DFT results

Compound	Symmetry	Case	Theory	Remark	Result	observed
NiCoHfSi2	F222	F222 ordering	PET-OMat-S (machine-learned potential)	-	B0 179 GPa	-
TiSiO4	F-43m	-	r²SCAN	doubtful: it includes the strain energy of another functional's geometry	formation enthalpy -3.03 eV per atom	-
TlFe3Se3	P63/m	magnetic moments reversed on every other (0001) plane	PBE	-	magnetic moment 0.00 μB per atom	-
Bi2VMn	P-3m1	-	SevenNet-0 (machine-learned potential)	-	formation enthalpy 0.28 eV per atom	-
MoReS4	-	sheet, -1.5% biaxial strain in its plane	MACE-MPA-0 (machine-learned potential)	-	elastic strain energy 8.774 meV/atom; average in-plane stress (tensile positive) -3.175 N/m	-
Zr2Ba3O7	I4/mmm	-	PBE	-	B0 119 GPa	-
HgCd6Te7	R3m	-	PET-OMAD-S (machine-learned potential)	-	volume per atom 34.3 Å³ per atom	-
MgIn3	Pm-3m	-	WC	-	volume per atom 24.0 Å³ per atom	-
NaAu2	Fd-3m	at 10 GPa	PBEsol	-	lattice parameter along the a axis 7.610 Å; calculated density 12.57 g cm⁻³; average nearest-neighbor distance ⟨dNN⟩ 2.845 Å; shortest Au–neighbor distance in the first coordination shell 2.690 Å; longest Au–neighbour distance in the first coordination sphere 2.690 Å; relative volume change -8.578 %	NaAu2 (Cu2Mg type (C15), Fd-3m) at ambient pressure: a = 7.81 Å
h-Al2Ti	-	uniaxial strain ε = +1.5% along [001]	PBEsol	-	D(E) averaged from about 0.2 eV below to about 0.2 eV above EF 0.434 states/eV per atom; elastic strain energy 1.690 meV/atom; uniaxial stress σ (positive in tension) 2.375 GPa	-
SnSSe	P63mc	-	optB88-vdW	-	computed minimum direct energy gap 0.998 eV	-
Co3Ru3TiTa	P4mm	biaxially strained by -3% in the (001) plane	r²SCAN	-	D(E) averaged from about 0.2 eV below to about 0.2 eV above EF 1.060 states/eV per atom; elastic strain energy 25.81 meV/atom; average in-plane stress (tensile positive) -11.02 GPa	-